- CaSi2 (space group R-3m), 0.2 at.% excess Si: PBEsol + transition-state theory with r2SCAN vibrations (remark: the same calculation in r2SCAN missed its lab check on diffusion in compounds; a lower path may exist) Arrhenius activation energy of the c-axis mass-transport diffusion coefficient of Ca (not the tracer coefficient) at 300 °C 4.93 eV, log₁₀(D_c / cm² s⁻¹) for net Ca transport at 100 °C (non-tracer) -65.0, log₁₀(D_c / cm² s⁻¹) for net Ca transport at 300 °C (non-tracer) -41.8, log₁₀(D_c / cm² s⁻¹) for net Ca transport at 400 °C (non-tracer) -35.4
- Al4Ca (space group I4/mmm), stoichiometric crystal: RPBE + transition-state theory with r2SCAN vibrations (remark: the same calculation in r2SCAN missed its lab check on diffusion in compounds; a lower path may exist) Arrhenius activation energy of the basal-plane mass-transport diffusion coefficient of Ca (not the tracer coefficient) at 300 °C 2.64 eV, log10 of the mass-transport (not tracer) diffusion coefficient of Ca in cm²/s at 100 °C in the basal plane -38.4, log10 of the mass-transport (not tracer) diffusion coefficient of Ca in cm²/s at 300 °C in the basal plane -25.9, log10 of the mass-transport (not tracer) diffusion coefficient of Ca in cm²/s at 400 °C in the basal plane -22.5
- Al2Ca (space group Fd-3m), 0.2 at.% excess Al: PBEsol + transition-state theory with r2SCAN vibrations (remark: the same calculation in r2SCAN missed its lab check on diffusion in compounds; a lower path may exist) activation energy for net-transport (not tracer) diffusion of Ca at 300 °C 1.45 eV, lg D of Ca at 100 °C, mass-transport diffusivity rather than tracer diffusivity, D in cm² s⁻¹ -23.8, lg D of Ca at 300 °C, mass-transport diffusivity rather than tracer diffusivity, D in cm² s⁻¹ -17.0, lg D of Ca at 400 °C, mass-transport diffusivity rather than tracer diffusivity, D in cm² s⁻¹ -15.1